DFT results

[optB88-vdW//rev-vdW-DF2] decomposition of surface-bound CH2C(C)CH2 to surface-bound CH2CC and CH2 on aluminum-terminated Ni2Al3(10-11) (remark: not checked against measurements): reaction energy (each species adsorbed separately) = 0.19 eV
[HSE] silicon, As-S pair (AsSi–SSi), charge 0, spin 1/2, about Cs symmetry, nucleus: Si with 4 Si at 2.35 to 2.36 Å, 3.84 Å from the atom with the most spin, mean of 2 alike (remark: the cell is far too small for this state; the isotropic part lacks core polarization): principal ²⁹Si hyperfine value (smallest in size) = -19.0 MHz, principal ²⁹Si hyperfine value (middle in size) = -19.1 MHz, principal ²⁹Si hyperfine value (largest in size) = -21.1 MHz
[rev-vdW-DF2] reaction AlH3(N(CH3)3)* → AlH2(N(CH3)3)* + H* on Al-terminated Al3Ti(110) precovered with 6.4 I per nm², simulation cell of 1.4 nm² in the surface plane (remark: this method missed its lab check on clean surfaces' barriers; an adsorbed state may be short-lived; the layer has a lower arrangement that the search missed): activation barrier from the adsorbed reactant = 0.18 eV
[RPBE-D3//r²SCAN+rVV10] GaMe3 adsorbed on hydroxylated tetragonal SrTiO3(001), SrO-ended, with 3.3 OH that bridge two Sr and 3.3 lattice OH per nm², non-dissociative adsorption, θ = 0.83 nm⁻² (remark: not checked against measurements; the real surface's reconstruction is left out; the surface is metastable, as it has a lower form; a bond of the surface opens): adsorption energy (negative if bound) = -1.43 eV
[rev-vdW-DF2] unmodified aluminum (111), ordered monolayer of the thiol C7H8S (R-SH → RS* + ½ H2, R = benzyl), molecular coverage 4.84 nm⁻², 2 per periodic cell (remark: not checked against measurements; a thicker slab binds a little more weakly): reaction energy per molecule (from the uncoated surface and the gas, negative if favourable) = -1.54 eV, reaction energy per area (from the uncoated surface and the gas, negative if favourable) = -7.5 eV/nm²
[DD-PBE0 on HSE06 geometries] aluminum nitride, Ge-Zr pair (GeAl–ZrAl), charge +1, spin 1/2, about Cs symmetry, nucleus: Al with 4 N at 1.85 to 1.90 Å, 3.2 Å from the atom with the most spin, mean of 2 alike (remark: this charge is never the stable one; the sign means little, as η is near 1): quadrupole coupling eQVzz/h of ²⁷Al = 2.75 MHz
[ωB97M-V/SMD//B3LYP-D4 with no outer waters] aqueous-phase [Cu(H2PO2)(H2O)2], distorted T-shaped, singlet, ligand bound by 1 O; ligand, in any protonation state: hypophosphite: HOMO energy = -8.658 eV, LUMO energy (may be a diffuse state) = 0.614 eV, continuum solvation energy = -93.4 kJ/mol, dipole moment = 9.10 D
[r²SCAN+rVV10] I-covered Ru(0001) at a coverage of 5.3 I atoms/nm², starting from the clean surface, lateral cell area of 0.76 nm²: mean Bader charge (added I bonded to 3 Ru, in an fcc hollow) = -0.23 e, mean I-Ru bond length (added I bonded to 3 Ru, in an fcc hollow) = 2.740 Å